DFT results

Compound & Case & Functional & Remark & Isotropic ²⁹Si hyperfine parameter A_iso [MHz] & Anisotropic ²⁹Si hyperfine constant b (A∥ = a + 2b) [MHz] \\
\hline
Si & Cl at a substitutional site, charge +2, spin 1/2, about C2v symmetry, nucleus: Si with 3 Si at 2.33 to 2.35 Å and 1 Cl at 2.47 Å, 4.42 Å from the atom with the most spin, mean of 2 alike & hybrid DFT (HSE06) & the isotropic part lacks core polarization & -10.5 & -8.01 \\